Within PET-MAD-S 1.6 (machine-learned potential), NbVO5 (Cm) is found to have a V/N of 13.1 Å³ per atom.
Within PBE, Ta3Mn3Sb2 (Pmm2) is found to have a V/N of 16.7 Å³ per atom.